Calculated properties

At the r2SCAN meta-GGA level, an O atom (bonded to 1 In and 3 Zn; to 2 In and 2 Zn without the defect; 1.55 Å from the defect) at an O vacancy with one H 3.3 Å away (charge -1; as H on metal; the missing O was bonded to 2 In and 2 Zn; the metals nearest to the vacant site are In at 1.6 Å, Zn at 1.8 Å, Zn at 2.0 Å, Zn at 2.3 Å and Zn at 3.6 Å) in amorphous In-Ga-Zn oxide (In:Ga:Zn = 5:1:6) (remark: such values missed their lab check; a learned potential made the glass; it may ionize in a larger cell; metals trap two of the electrons, and in HSE06 such forms are almost never as stable as charge +1) shows a NQCC C_Q for ¹⁷O of -2.12 MHz and a η$_{Q}$ of 0.57.